Task: estimate the PBEsol result for F migration by the vacancy mechanism in monoclinic HfO2 (P21/c) (path: the lowest for long-range travel within one plane, on O's site, paired with a vacancy of O, charge +3) (remark: the pair may not be bound; a rival form or path lies close; not checked against measurements).
Answer: migration volume (positive if pressure raises the barrier) -2.7 Å³, strain derivative of the migration barrier for biaxial strain in the (001) plane (tensile positive) 16 meV/% and strain coefficient of the migration energy under uniaxial tension along [100] 3 meV/%